| Crystal | Space group | Method | Result |
|---|---|---|---|
| CsMgBr3 | P63/mmc | PBEsol | crystallographic density Dx 4.128 g/cm³; mean nearest-neighbour distance 2.884 Å; a 7.551 Å; c-axis length 6.466 Å; average distance from Mg to its 6 nearest neighbors 2.660 Å |
| ordered HfSn₀.₅Si₀.₅O₄ | #2 | PBEsol | crystallographic density Dx 7.821 g/cm³; mean nearest-neighbour distance 1.911 Å; a 4.706 Å; b-axis lattice constant 5.523 Å; c-axis length 5.556 Å; average distance from Si to its 6 nearest neighbors 1.838 Å |